DFT results

* zinc-blende ZnSe, Sn_Zn center: DFT-r2SCAN minimum Sn–Se interatomic distance in charge state +2 2.54 Å, Δr(Sn) from the lattice site, q = +2 0.03 Å
* 2H-MoSe2, Sn_Mo center: DD-RSH-CAM minimum Sn–Se interatomic distance in charge state +1 2.65 Å, Δr(Sn) from the lattice site, q = +1 0.07 Å, minimum Sn–Se interatomic distance in charge state 0 2.64 Å, Δr(Sn) from the lattice site, q = 0 0.06 Å, minimum Sn–Se interatomic distance in charge state -1 2.62 Å, Δr(Sn) from the lattice site, q = -1 0.10 Å